* Sc2O (100) (space group I4_1/amd, No. 141), 10.9 Å thick: HSE12s computed bandgap energy 0.0 eV
* Y4AgZn (space group P4/mmm), (110) surface, 5.0 Å film: r2SCAN computed bandgap energy 0.0 eV
* ordered In0.5Ga0.5P0.5As0.5 (space group Pmm2, No. 25): HSE06 computed bandgap energy 1.1 eV
* MgYCo4 (space group F-43m, No. 216): r2SCAN-L computed bandgap energy 0.0 eV